First-principles data

Calculations on ordered Mg1.5Zn0.5SnO3 (P4mm) (6 GPa) with r²SCAN+D3(BJ) yield an atomic volume of 13.4 A^3/atom.
With HSE, we obtain for HfTe5 (Cmcm) (lattice parameters set to CrTe5 values) a DOS within ~0.4 eV of EF of 0.104 states/eV per atom.
With MACE-MPA-0 (machine-learned potential), we obtain for LuYAsSb (R3m) an elastic constant C44 of 56.75 GPa, a Poisson's ratio νH in the Hill approximation of 0.246, a vL (polycrystal) of 4.159 km/s, a transverse sound velocity vt of the polycrystalline aggregate of 2.415 km/s and a Debye temperature from elastic constants of 267.7 K.
With PET-OMat-S (machine-learned potential), we obtain for ZrMg2Ga (I4/mmm) an atomic volume of 20.7 A^3/atom.
With DFT-LDA, we obtain for TaAg2Al2Ge (I4/mmm) (remark: doubtful: it includes the strain energy of another functional's geometry) a formation energy from the elements of -0.02 eV per atom.
Calculations on C5H4N2O3Se2 (P-1) (2 GPa) with HSE06+D3 yield a computed min. direct gap of 3.177 eV.
With r²SCAN, we obtain for V4WC4P (R-3m) a computed E_gap of 0.00 eV.
Calculations on NaAlS2 (R3m) with HSE yield a threshold energy for strong absorption (10 per micrometer) of 4.564 eV, a reflectance at 589 nm of 14.71 %, an index of refraction at 589 nm of 2.244, an extinction coefficient k at 589 nm of 0.000, an index of refraction at 193 nm of 2.877 and an extinction coefficient k at 193 nm of 1.407.